DFT results

r2SCAN meta-GGA gives LaSc4Pd5 (space group P4/mmm) a ħω_p (r²SCAN) of 4.88 eV, a r2SCAN resistivity of a square wire of width 8 nm at 300 K of 18.2 μΩ-cm, a phonon-limited resistivity at 77 K from the Ziman formula (r2SCAN) of 3.67 μΩ-cm, a Drude relaxation time at 300 K (r2SCAN) of 11.4 fs, a phonon-limited (1/ρ)(dρ/dT) at T = 300 K from r2SCAN of 0.347 % per K and a maximum-to-minimum directional resistivity ratio of 4.89. r2SCAN meta-GGA gives Pr2Ni3Ge5 (space group No. 72) a ħω_p (r²SCAN) of 3.23 eV, a r2SCAN resistivity of a square wire of width 8 nm at 300 K of 40.0 μΩ-cm, a phonon-limited resistivity at 77 K from the Ziman formula (r2SCAN) of 5.28 μΩ-cm, a Drude transport lifetime τ_tr at T = 300 K of 15.2 fs, a phonon-limited (1/ρ)(dρ/dT) at T = 300 K from r2SCAN of 0.357 % per K and a ratio of the largest to the smallest principal resistivity calculated with r2SCAN of 2.25. r2SCAN meta-GGA predicts that Tb2Rh4In3 (space group No. 64) has a ħω_p (r²SCAN) of 2.54 eV, a r2SCAN resistivity of a square wire of width 8 nm at 300 K of 83.9 μΩ-cm, a phonon-limited resistivity at 77 K from the Ziman formula (r2SCAN) of 14.16 μΩ-cm, a Drude relaxation time at 300 K (r2SCAN) of 10.8 fs, a phonon-limited (1/ρ)(dρ/dT) at T = 300 K from r2SCAN of 0.346 % per K and a maximum-to-minimum directional resistivity ratio of 1.54. the bands' velocities (r2SCAN, with PBEsol's spin-orbit correction) gives Th2Ge (space group No. 140) a ħω_p (r²SCAN) of 3.74 eV. r2SCAN meta-GGA predicts that Hf6CN5 (space group C2/m) has a ħω_p (r²SCAN) of 6.47 eV, a r2SCAN resistivity of a square wire of width 8 nm at 300 K of 30.2 μΩ-cm, a phonon-limited resistivity at 77 K from the Ziman formula (r2SCAN) of 1.95 μΩ-cm, a Drude relaxation time at 300 K (r2SCAN) of 7.0 fs, a phonon-limited (1/ρ)(dρ/dT) at T = 300 K from r2SCAN of 0.429 % per K and a maximum-to-minimum directional resistivity ratio of 1.31. the bands' velocities (r2SCAN, with PBEsol's spin-orbit correction) predicts that Ir3Zn5 (space group Cmmm) has a ħω_p (r²SCAN) of 4.01 eV. r2SCAN meta-GGA gives ZrNbSi (space group No. 62) a ħω_p (r²SCAN) of 3.03 eV, a r2SCAN resistivity of a square wire of width 8 nm at 300 K of 38.9 μΩ-cm, a phonon-limited resistivity at 77 K from the Ziman formula (r2SCAN) of 4.26 μΩ-cm, a Drude relaxation time at 300 K (r2SCAN) of 14.0 fs, a phonon-limited (1/ρ)(dρ/dT) at T = 300 K from r2SCAN of 0.388 % per K and a ratio of the largest to the smallest principal resistivity calculated with r2SCAN of 2.27. r2SCAN meta-GGA predicts that ScPtSi (space group No. 62) has a ħω_p (r²SCAN) of 3.85 eV, a r2SCAN resistivity of a square wire of width 8 nm at 300 K of 27.9 μΩ-cm, a phonon-limited resistivity at 77 K from the Ziman formula (r2SCAN) of 4.65 μΩ-cm, a Drude relaxation time at 300 K (r2SCAN) of 10.8 fs, a temperature coefficient of the phonon-limited resistivity at 300 K of 0.370 % per K and a ratio of the largest to the smallest principal resistivity calculated with r2SCAN of 2.67. r2SCAN meta-GGA gives La4Ni3Ir (space group No. 25) a ħω_p (r²SCAN) of 4.22 eV, a r2SCAN resistivity of a square wire of width 8 nm at 300 K of 41.9 μΩ-cm, a phonon contribution to the electrical resistivity at 77 K (Ziman formula) of 9.66 μΩ-cm, a Drude relaxation time at 300 K (r2SCAN) of 6.3 fs, a phonon-limited (1/ρ)(dρ/dT) at T = 300 K from r2SCAN of 0.340 % per K and a ratio of the largest to the smallest principal resistivity calculated with r2SCAN of 2.34. r2SCAN meta-GGA predicts that HfNbC2 (space group No. 166) has a ħω_p (r²SCAN) of 5.86 eV, a r2SCAN resistivity of a square wire of width 8 nm at 300 K of 34.6 μΩ-cm, a phonon-limited resistivity at 77 K from the Ziman formula (r2SCAN) of 2.21 μΩ-cm, a Drude relaxation time at 300 K (r2SCAN) of 6.6 fs, a phonon-limited (1/ρ)(dρ/dT) at T = 300 K from r2SCAN of 0.444 % per K and a ratio of the largest to the smallest principal resistivity calculated with r2SCAN of 1.14. r2SCAN meta-GGA predicts that Y3Bi2Te (space group No. 71) has a ħω_p (r²SCAN) of 3.76 eV, a r2SCAN resistivity of a square wire of width 8 nm at 300 K of 38.9 μΩ-cm, a phonon-limited resistivity at 77 K from the Ziman formula (r2SCAN) of 4.35 μΩ-cm, a Drude relaxation time at 300 K (r2SCAN) of 14.6 fs, a phonon-limited (1/ρ)(dρ/dT) at T = 300 K from r2SCAN of 0.350 % per K and a ratio of the largest to the smallest principal resistivity calculated with r2SCAN of 1.07. r2SCAN meta-GGA gives YZr3N4 (space group No. 221) a ħω_p (r²SCAN) of 7.42 eV, a r2SCAN resistivity of a square wire of width 8 nm at 300 K of 24.9 μΩ-cm, a phonon contribution to the electrical resistivity at 77 K (Ziman formula) of 1.59 μΩ-cm, a Drude relaxation time at 300 K (r2SCAN) of 5.3 fs, a phonon-limited (1/ρ)(dρ/dT) at T = 300 K from r2SCAN of 0.423 % per K and a ratio of the largest to the smallest principal resistivity calculated with r2SCAN of 1.00. r2SCAN meta-GGA predicts that Pd13Te3 (space group Fd-3m) has a ħω_p (r²SCAN) of 3.69 eV, a r2SCAN resistivity of a square wire of width 8 nm at 300 K of 67.6 μΩ-cm, a phonon-limited resistivity at 77 K from the Ziman formula (r2SCAN) of 10.15 μΩ-cm, a Drude transport lifetime τ_tr at T = 300 K of 7.6 fs, a phonon-limited (1/ρ)(dρ/dT) at T = 300 K from r2SCAN of 0.343 % per K and a ratio of the largest to the smallest principal resistivity calculated with r2SCAN of 1.00. r2SCAN meta-GGA gives Y3Pd2 (space group No. 148) a ħω_p (r²SCAN) of 1.89 eV, a r2SCAN resistivity of a square wire of width 8 nm at 300 K of 213.7 μΩ-cm, a phonon-limited resistivity at 77 K from the Ziman formula (r2SCAN) of 51.06 μΩ-cm, a Drude relaxation time at 300 K (r2SCAN) of 5.8 fs, a phonon-limited (1/ρ)(dρ/dT) at T = 300 K from r2SCAN of 0.342 % per K and a ratio of the largest to the smallest principal resistivity calculated with r2SCAN of 1.39. r2SCAN meta-GGA gives Sr2PdCu (space group No. 11) a ħω_p (r²SCAN) of 3.84 eV, a r2SCAN resistivity of a square wire of width 8 nm at 300 K of 19.0 μΩ-cm, a phonon contribution to the electrical resistivity at 77 K (Ziman formula) of 2.80 μΩ-cm, a Drude relaxation time at 300 K (r2SCAN) of 24.7 fs, a phonon-limited (1/ρ)(dρ/dT) at T = 300 K from r2SCAN of 0.344 % per K and a ratio of the largest to the smallest principal resistivity calculated with r2SCAN of 2.75. r2SCAN meta-GGA predicts that Ti6C3O2 (space group No. 12) has a ħω_p (r²SCAN) of 2.95 eV, a r2SCAN resistivity of a square wire of width 8 nm at 300 K of 45.8 μΩ-cm, a phonon-limited resistivity at 77 K from the Ziman formula (r2SCAN) of 1.52 μΩ-cm, a Drude relaxation time at 300 K (r2SCAN) of 19.4 fs, a phonon-limited (1/ρ)(dρ/dT) at T = 300 K from r2SCAN of 0.475 % per K and a ratio of the largest to the smallest principal resistivity calculated with r2SCAN of 1.47. r2SCAN meta-GGA predicts that HoPt4 (space group No. 74) has a ħω_p (r²SCAN) of 4.32 eV, a r2SCAN resistivity of a square wire of width 8 nm at 300 K of 20.7 μΩ-cm, a phonon-limited resistivity at 77 K from the Ziman formula (r2SCAN) of 4.59 μΩ-cm, a Drude relaxation time at 300 K (r2SCAN) of 11.8 fs, a phonon-limited (1/ρ)(dρ/dT) at T = 300 K from r2SCAN of 0.345 % per K and a ratio of the largest to the smallest principal resistivity calculated with r2SCAN of 3.25.